First-principles data

## the gas-phase dissociative ionization e⁻ + RuCp(allyl)(CO) → RuCp(CO) + allyl⁺ + 2 e⁻
B2GP-PLYP-D3(BJ)//ωB97X-D3(BJ) results
remark: not checked against measurements
thermochemical threshold at 0 K: 11.93 eV

## the gas-phase dissociative ionization e⁻ + Ge(OH)(dmap) → Ge(OH)⁺ + dmap + 2 e⁻, dmap: 1-dimethylamino-2-propoxo
r2SCAN-D4//ωB97X-D3(BJ) results
remark: not checked against measurements
thermochemical threshold at 0 K: 11.11 eV